Computed values

| compound | space group | theory | volume per atom [A^3/atom] |
|---|---|---|---|
| ZrIn3 | I4/mmm | r2SCAN+rVV10 | 22.1 |